First-principles data

ScAuZnAl [F-43m]; RPA@r2SCAN; formation energy: -0.52 eV/atom
Sc$_2$O$_2$S (scandium oxysulphide) [#164], -4.5% [0001] uniaxial strain, lateral dimensions fixed; PBEsol; energy relative to the unstrained cell: 22.91 meV/atom; uniaxial stress, positive in tension: -12.35 GPa
wurtzite CdS [P63mc], -1.5% uniaxial strain along [1-100]; HSE06; calculated smallest direct gap: 1.943 eV [experimental value: unstrained CdS (wurtzite, P63mc): band gap = 2.5 eV (bulk)]
Cl2 Hg1 O2 Sr2 [#12]; r2SCAN; lattice constant b: 3.974 Å; lattice constant c: 7.667 Å; density: 5.140 g/cm³; mean distance to the nearest neighbour: 2.436 Å; β of the conventional cell: 121.6 °